First-principles data

- diffusion of the interstitial Al along the Σ3 (112)[1-10] symmetric tilt grain boundary in rock-salt TiN: DFT-PBEsol (remark: not checked against measurements) segregation energy from the same defect in bulk TiN (negative if bound) -7.49 eV